First-principles data

Formula & Space group & System & Method & Formation energy per atom [eV per atom] \\
\hline
FePd2Pt & P4/mmm & - & DFT (r2SCAN) & -0.21 \\
RbCuZrS$_3$ & Cmcm & - & DFT-PBE & -1.29 \\
RbAuS & Cmcm & - & hybrid DFT (HSE06) & -0.83 \\
Pb2Fe4O8·H2O & P1 & - & r2SCAN+rVV10 & -1.43 \\
LiS4 & C2 & - & DFT (r2SCAN) & -0.38 \\
GdAl$_3$ & R$\bar{3}$m & - & DFT (r2SCAN) & -0.44 \\
Li$_6$AlP$_3$ & I$\bar{4}$m2 & - & LAK & -0.75 \\
Rh$_3$Sn & I4/mmm & no spin & DFT (r2SCAN) & -0.26 \\